First-principles data

[optB86b-vdW] heterobilayer with HfS₂ on top of polar CuGaP₂Se₆, (√3×√3)R30° on (1×1), polar layer strained to fit, with HfS₂ on its Cu-free face and its dipole pointing away from that face (remark: not checked against measurements; rough, as the gap is nearly or fully closed; the polarity is only the starting one, as the polar layer doesn't keep both): calculated band gap = 0.07 eV
[DFT (r2SCAN)] (Mg, V) co-doped layered hexagonal AlN with 8.33% Mg and 4.17% V on the cation sites, layers held flat, fully relaxed, single Al₄₂Mg₄V₂N₄₈ SQS (remark: not checked against measurements): relative energy with respect to the wurtzite phase = 176.0 meV per formula unit
[PBEsol on HSE06 geometries] 4H-SiC, P_Si–Ti_Si pair, 4H polytype, charge 0, spin 1/2, on the quasi-cubic site of Si and the quasi-cubic site of Si, about C1 symmetry, nucleus: P with 4 C at 1.75 to 1.83 Å, part of the defect, 3.16 Å from the atom with the most spin (remark: the isotropic part lacks core polarization; in a test radical the isotropic part was over 25% off the all-electron value): A_iso(³¹P) = 251 MHz, ³¹P anisotropic hyperfine coupling constant b (A∥ = a + 2b) = 4.55 MHz
[ωB97X-D3(BJ)] the reactant complex of the gas-phase protolysis Hf(OH)3F + H2O → Hf(OH)4 + HF, singlet: distance between the Hf and F atoms whose bond is broken in the reaction = 1.93 Å, Mayer bond index of the Hf-F bond that the reaction cleaves = 0.94, distance between the H and O atoms whose bond is broken in the reaction = 0.97 Å, Mayer bond index of the H-O bond that the reaction cleaves = 0.95, Hf-O bond distance (bond that forms during the reaction) = 2.37 Å, MBO of the Hf–O bond that forms in the reaction = 0.32